- amorphous SiO2 with 4.1 OH per nm², reaction Mo(CO)6 → Mo(CO)5* + CO at a full inhibitor layer of trimethoxy(phenyl)silane (bound by SiPh(OMe)3 + H* → SiC8H11O2* + CH4O; 2.1 per nm²), 1.45 nm² cell, gas at 10 Pa: transition-state theory on rev-vdW-DF2//r2SCAN+rVV10 (remark: not checked against measurements; from a constrained structure, not a true saddle; one patch of a glass that a learned potential made; the slab has a lower form; with estimated vibrations) log10 of the net rate per site in s⁻¹, ignoring competing reactions (150 °C) -19.8, log10 of the net rate per site in s⁻¹, ignoring competing reactions (250 °C) -16.1, log10 of the net rate per site in s⁻¹, ignoring competing reactions (350 °C) -13.6
- clean a-HfO₂ surface, reaction [C2H6N]* + MoO2Cl2 → Cl* + [C2H6N]MoO2Cl at a full inhibitor layer of (dimethylamino)trimethylsilane (bound by SiMe3(NMe2) → SiC3H9* + C2H6N*; 0.8 per nm²), 1.19 nm² supercell, gas pressure 10 Pa: transition-state theory on HSE06-D3(BJ)//r2SCAN+rVV10 (remark: not checked against measurements; from a constrained structure, not a true saddle; in the adsorbed product the ligand only bridges to the surface; one patch of a glass that a learned potential made; with estimated vibrations) log10 of the net rate per site in s⁻¹, ignoring competing reactions (250 °C) 0.1, log10 of the net rate per site in s⁻¹, ignoring competing reactions (400 °C) 2.3, log10 of the net rate per site in s⁻¹, ignoring competing reactions (550 °C) 2.0